Calculated properties

[optB88-vdW//rev-vdW-DF2] reaction Ta(cyclo[CCHCHCHCH])(CO)4* → Ta(CO)4* + cyclo[CCHCHCHCH]* on N-terminated ε-TaN(10-11) (remark: this method puts whole depositions too far uphill; an adsorbate's ring lies on the surface, and has nearly left its metal): ΔE_r (each adsorbed species calculated separately) = -1.34 eV
[rev-vdW-DF2] the reaction HCHO* → CH2* + O* on Rh(111) precovered with 1.9 (MeCp) per nm², 1.57 nm² cell (remark: not checked against measurements): ΔE_r (each adsorbed species calculated separately) = -0.27 eV
[rev-vdW-DF2] decomposition of adsorbed Hf(NH2)Br3 to adsorbed HfBr3 and adsorbed NH2 on Hf/N-terminated HfN(100) (remark: this method puts whole depositions too far uphill): ΔE_r (each adsorbed species calculated separately) = 1.39 eV
[r2SCAN on r2SCAN+rVV10 geometries] hydrogenated amorphous silicon carbide (SiC:H) with 42% H (modelled as Si40C44H60), reaction Si-Si + CH3OH → Si-OCH3 + H-Si of one molecule with one Si-Si bond, at one 2.47 Å bond picked as typical, with the attacked Si bonded to 3 C and 1 Si, and the leaving Si to 3 C and 1 Si at angles of 101°, 110° and 119° to the bond (remark: the same calculation in r2SCAN+rVV10 missed its lab check on reaction energies; the glass is a bond-switching model): ΔE_r with respect to the isolated gas molecule and the empty glass host (exothermic if < 0) = 0.82 eV
[rev-vdW-DF2 on r2SCAN+rVV10 geometries] a-Ta2O5, reaction Ta-O + H2S → Ta-SH + H-O of one molecule with one Ta-O bond, local geometry of one site selected for a low transition state: Ta–O 1.84 Å, Ta–O–Ta 141°, 6 O nearest neighbours at the attacked Ta, 2 Ta at the leaving O (remark: the same calculation in r2SCAN+rVV10 missed its lab check on reaction energies; a learned potential made the glass; other bonds change too; the search is unsure in glasses with a metal; the attacked bond doesn't fully break): ΔE_r with respect to the isolated gas molecule and the empty glass host (exothermic if < 0) = 0.60 eV
[rev-vdW-DF2//r2SCAN+rVV10] amorphous SiO2 with 4.1 OH per nm², reaction O-H* + O-Fe(iPr-amd)* → (O)2Fe* + HiPr-amd (later ligand exchange; following O-H* + Fe(iPr-amd)2 → O-Fe(iPr-amd)* + HiPr-amd; the grafted Fe is bonded to one O of the surface; iPr-amd = N,N'-diisopropylacetamidinato), 1.45 nm² cell (remark: not checked against measurements; may be largely strain; one patch of a glass that a learned potential made): overall reaction energy, products separated = 1.37 eV, ΔE(ads. products), pre-desorption reaction energy = -0.75 eV, desorption energy of the gaseous product = 2.12 eV
[optB88-vdW//rev-vdW-DF2] reaction Co(tmeda)(C2H5)Cl* → Co(tmeda)(C2H4)Cl* + H* on Co(0001), tmeda: tetramethylethylenediamine (remark: this method puts whole depositions too far uphill; a bond is so stretched that an adsorbate may be little more than its pieces): ΔE_r (each adsorbed species calculated separately) = -0.50 eV
[rev-vdW-DF2//r2SCAN+rVV10] otherwise saturated H/Si(001)-(2×1) surface, reaction CH3* + H* → CH4(g) (recombinative desorption) at facing atoms of two dimer rows (Si-CH3 and Ge-H), simulation cell of area 2.36 nm² (remark: not checked against measurements): energy of the separated products relative to the initial state = 1.82 eV, ΔE to the adsorbed products (before desorption) = 1.67 eV, desorption energy of the gas-phase product = 0.15 eV
[r2SCAN+rVV10] amorphous Si3N4 with 4.3 NH2 and 4.3 NH per nm², etch step (*N)SiF3 + HF(g) + HF(g) → *NH + HF(g) + SiF4(g) (HF breaking the last Si-N back bond, with a second HF as the proton's relay; once the site has reacted with 2 HF), at the Si that starts bonded to F at 1.57, F at 1.58, F at 1.59 and N at 1.68 Å, whose 1.68 Å bond breaks, 1.16 nm² cell (remark: not checked against measurements; one patch of a glass that a learned potential made; one site of one small amorphous model; the reference surface relaxed to a lower form; the surface is metastable, as it has a lower form): energy of reaction for the most favourable site examined, with reactants and products at infinite separation = -0.77 eV
[RPBE//rev-vdW-DF2] reaction SiH3CH3* → CH3* + SiH3* on Ni/Si-terminated NiSi(111) precovered with 1.9 Me-amd per nm², 1.54 nm² cell, Me-amd: N,N'-dimethylacetamidinate (remark: not checked against measurements; the layer rearranges into a higher form than its reference, and a lower one may exist; the search may have missed a lower arrangement of the layer): ΔE_r (each adsorbed species calculated separately) = -1.67 eV
[optB88-vdW//rev-vdW-DF2] bond-breaking step that turns adsorbed Al(CH3)2Cl into adsorbed Al(CH3)2 plus chlorine adatom on Al/Ru-terminated RuAl(110) (remark: this method puts whole depositions too far uphill): ΔE_r (each adsorbed species calculated separately) = -0.02 eV
[rev-vdW-DF2 on r2SCAN+rVV10 geometries] a-Na2Si2O5, reaction Na-O + HF → Na-F + H-O of one molecule with one Na-O bond, at one 2.24 Å bond picked as typical, with the attacked Na bonded to 5 O, and the leaving O to 1 Si and 4 Na at angles of 96°, 99°, 101° and 170° to the bond (remark: the same calculation in r2SCAN+rVV10 missed its lab check on reaction energies; a learned potential made the glass; other bonds change too; the search is unsure in glasses with a metal; the molecule falls apart with no barrier; the attacked bond doesn't fully break): ΔE_r with respect to the isolated gas molecule and the empty glass host (exothermic if < 0) = -0.65 eV
[r2SCAN+rVV10//rev-vdW-DF2] Al(CH3)Cl2_ads → Al(CH3)Cl_ads + Cl_ads on aluminum-terminated Ni2Al3(10-11) (remark: this method puts whole depositions too far uphill): ΔE_r (each adsorbed species calculated separately) = 0.21 eV
[rev-vdW-DF2] reaction Al(CH3CH(CH2)CH3)(acac)* → Al(CH3CH(CH2)CH3)* + acac* on Al/Cu-terminated η2-CuAl(001) (axes b < c < a), acac: acetylacetonate (remark: this method puts whole depositions too far uphill): ΔE_r (each adsorbed species calculated separately) = 1.25 eV
[r2SCAN+rVV10] bare (100) surface of MgO, etch step PF3(g) → F (on 2 Mg) + PF2 (on 2 Mg and 1 O), with the surface's Mg-O parted (PF3 breaking its P-F bond), in-plane cell area of 1.41 nm² (remark: not checked against measurements; the product is barely a minimum): product energy minus the sum of the isolated reactant energies = -0.31 eV
[RPBE//rev-vdW-DF2] reaction Al(N(CH3)2)(iPr-amd)* → Al(iPr-amd)* + N(CH3)2* on Al/Cu-terminated θ-CuAl2(101), iPr-amd: N,N'-diisopropylacetamidinate (remark: this method puts whole depositions too far uphill): ΔE_r (each adsorbed species calculated separately) = 0.21 eV